First-principles data

FeRhAu [Cmcm] by r²SCAN → electronic DOS at the Fermi energy 0.46 per eV per atom